When a C atom (in C7H13N2Zr; bonded to 3 H and N; one of 2 alike) of the adsorbed product of the step O-Zr(C5H5)(NMe2)2* + NH3 → O-Zr(C5H5)(NH2)(NMe2)* + HNMe2 (earlier: ZrCp(NMe2)3 binds at O-H and loses NMe2 as HNMe2) on α-cristobalite SiO2(101) with 4.9 single silanols per nm² (coverage 0.61 per nm²) is calculated with r2SCAN ΔSCF on r2SCAN+rVV10 geometries (remark: not checked against measurements; the product may have lower forms), the core-level C 1s binding-energy shift (relative to C bonded to 3 H and N in gaseous ZrCp(NMe2)3) is 0.40 eV, the initial-state part of the C 1s shift (relative to C bonded to 3 H and N in gaseous ZrCp(NMe2)3) is 0.80 eV and the final-state (screening) part of the C 1s shift (relative to C bonded to 3 H and N in gaseous ZrCp(NMe2)3) is -0.40 eV.